Computed values

At the SevenNet-l3i5 (machine-learned potential) level, AgCo2Ni (space group I4/mmm) shows a heat of formation of 0.31 eV/atom.